Calculated properties

Formula & Symmetry & Theory & Result \\
\hline
GePd4Sn3 & Pm, no. 6 & r²SCAN & N(E_F) 0.26 per eV per atom \\
C12H32Se2Si4 & P-1 & r2SCAN+rVV10 & B_0 9 GPa \\
Bi2K5Li & P63/mmc, no. 194 & r2SCAN+rVV10 & EFG V_zz (Li) -0.29 ×10²¹ V/m²; quadrupole asymmetry parameter for lithium 0.00; absolute value of the nuclear quadrupole coupling constant of lithium 0.277 MHz; highest zero-field quadrupole resonance frequency of the Li nuclei 0.138 MHz; EFG V_zz (Bi) -3.54 ×10²¹ V/m²; quadrupole asymmetry parameter for bismuth 0.00 \\
Mn6NiPt & P4/mmm & r²SCAN & net magnetic moment μ 0.99 μB per atom \\
CoRh2Sc3 & P-3m1, no. 164 & r²SCAN & EFG V_zz (Co) -0.59 ×10²¹ V/m²; quadrupole asymmetry parameter for cobalt 0.16; absolute value of the nuclear quadrupole coupling constant of cobalt 5.99 MHz; highest zero-field quadrupole resonance frequency of the Co nuclei 1.28 MHz \\
CaPt3Al5 & Cmcm & r²SCAN & average atomic basin volume of calcium from Bader analysis 15.3 Å3; average atomic basin volume of platinum from Bader analysis 37.8 Å3; average atomic basin volume of aluminum from Bader analysis 7.2 Å3 \\
AgRhF6 & P21/c & r²SCAN & silver 4d occupation number per atom 9.4; normalized first moment of the occupied Ag 4d projected density of states about the VBM -2.36 eV; rhodium 4d occupation number per atom 6.6; normalized first moment of the occupied Rh 4d projected density of states about the VBM -3.81 eV; fluorine 2p occupation number per atom 5.5; normalized first moment of the occupied F 2p projected density of states about the VBM -4.03 eV \\
Co3F5O & P21, no. 4 & r2SCAN+U & effective mass of electrons normal to the (100) plane 28 m_e; effective mass of electrons along the crystallographic b axis 40 m_e \\